Calculated properties

formula & method & mean atomic volume [Å³ per atom] \\
\hline
antiperovskite Mn3ZnC & PBE & 12 \\